DFT results

* Y4FeBi in C2/c: DFT-r2SCAN nearest neighbours (Y–Fe) 2.88 Å, nearest neighbours (Y–Bi) 3.25 Å
* Pt2ZrGa in P63/mmc: DFT-r2SCAN mean interband ε2 from 800 to 2500 nm 15